First-principles data

With LDA, we obtain for BaO (P63/m) an energy relative to the rock-salt phase of 165.5 meV per atom.